Q: What does HSE06 give for CoPt₂Zn [No. 99] (lattice parameters set to CoNi₂Zn values)?
A: The calculated E_gap is 0.00 eV.